{"formula": "amorphous Ga-Zn oxide (Ga:Zn = 5:1)", "case": "O atom (bonded to 3 Ga; 3.37 Å from the defect) at an O vacancy (charge 0; the missing O was bonded to 3 Ga; nearest metals Ga at 1.5 Å, Ga at 1.7 Å, Ga at 2.9 Å, Ga at 3.0 Å and Zn at 3.5 Å)", "xc": "r2SCAN", "remark": "such values missed their lab check; a learned potential made the glass", "¹⁷O NMR quadrupolar coupling parameter C_Q [MHz]": -3.28, "quadrupole asymmetry parameter η": 0.51}